Computed values

formula; space group; case; functional; remark; result; lab value
Y₈ScAl₇O₂₄; P1̄, no. 2; -; r2SCAN0; -; net magnetization 0.00 μ_B/atom; -
Hf₂O(011) surface; Pnnm, no. 58; -; r2SCAN meta-GGA; -; vacuum work function 3.86 eV; -
lime (calcium oxide); -; point defect Znᵢ; the study of a defect (r2SCAN, against HSE06's band edges, with one trapped carrier's self-interaction removed); -; "ΔH_f of the defect at E_F = E_VBM + E_g/2 in its most favorable growth limit 4.04 eV; midgap interstitial formation energy E_form relative to the elemental phase 4.04 eV"; -
2H-tungsten disulfide; P6₃/mmc, no. 194; -; DD-r2SCANH with spin-orbit coupling; -; calculated band gap 1.52 eV; band gap = 1.35 eV (indirect)
half-Heusler MnCoSb; F-43m; (210) surface; r2SCAN meta-GGA; -; specific surface energy 1.50 J/m^2; -
MgPdIn; F4̄3m, no. 216; -; r2SCAN+rVV10; -; "mass density 6.53 g/cc; E_compound − E_competing phases 70 meV per atom; crystal binding energy relative to isolated atoms 3.43 eV atom⁻¹; electronic density of states at the Fermi level N(E_F) 0.43 per eV per atom"; -
CaRh₂Si; Pnma, no. 62; -; r2SCAN meta-GGA; -; "mass density 6.87 g/cc; E_compound − E_competing phases 117 meV per atom; crystal binding energy relative to isolated atoms 5.16 eV atom⁻¹; electronic density of states at the Fermi level N(E_F) 0.42 per eV per atom"; -
VNi₂Ir; I4/mmm, no. 139; -; r2SCAN meta-GGA; -; V/N 12.0 A^3/atom; -
ZrPd₆Zn; P4/mmm, no. 123; -; r2SCAN meta-GGA; -; "weighted surface energy of the Wulff shape 1.66 J/m^2; percentage area of the main crystallographic form in the equilibrium habit 40 %; Wulff shape flatness 1.139; elongation of the Wulff shape 1; formation energy of a 5-nanometer particle -0.416 eV atom⁻¹"; -
CoNi3Si4; P21/m; -; r2SCAN-L; -; net magnetization 0.00 μ_B/atom; -
LuNi₂ Laves phase; -; -; r2SCAN meta-GGA; -; ΔE_f -0.46 eV atom⁻¹; -
Ca8Mn8AlSi7O32; P1; -; HSE06 hybrid DFT; -; "mass density 3.47 g/cc; E_compound − E_competing phases 14 meV per atom"; -
monoclinic Bi₂Te₂O₅(TeO₃)₂; -; -; r2SCAN meta-GGA; without LO-TO splitting; highest optical phonon frequency at Γ 770 cm⁻¹; -
CaPd₃B; Pm3̄m, no. 221; treated as non-magnetic; r2SCAN+rVV10; -; "mass density 7.98 g/cc; crystal binding energy relative to isolated atoms 4.92 eV atom⁻¹; electronic density of states at the Fermi level N(E_F) 0.779 per eV per atom"; -
Ba₃SbN; Pnma, no. 62; -; r2SCAN meta-GGA; -; net magnetization 0.00 μ_B/atom; -
Zr₂O(112̄2) surface; P312, no. 149; -; DFT (PBEsol); -; vacuum work function 3.51 eV; -
Mn₆AlSi(110) surface; P4/mmm, no. 123; -; r2SCAN meta-GGA; -; specific surface energy 2.07 J/m^2; -
Y₂Ti₂O₅S₂ (YTOS); I4/mmm, no. 139; (001) surface plane; r2SCAN+rVV10; -; "EA (semi-local DFT) 5.41 eV; semilocal IP 6.56 eV"; -
Ag₇Al₃; Pmmn, no. 59; -; r2SCAN meta-GGA; -; ΔE_f -0.04 eV atom⁻¹; -
Ni₇MnTa₁₆O₄₈; C2/m, no. 12; -; r2SCAN+U; -; V/N 11.4 A^3/atom; -
Bi₇Ge₈SbTe₂₀; P3m1, no. 156; -; r2SCAN+D4; -; net magnetization 0.00 μ_B/atom; -
Ti3ON; R3c; (10-14) surface; r2SCAN meta-GGA; -; specific surface energy 2.19 J/m^2; -
LiNdGeO₄(011) surface; Pbcn, no. 60; -; r2SCAN meta-GGA; -; specific surface energy 1.18 J/m^2; -
La2Pd2Pb; P4/mbm; -; r2SCAN meta-GGA; -; net magnetization 0.00 μ_B/atom; -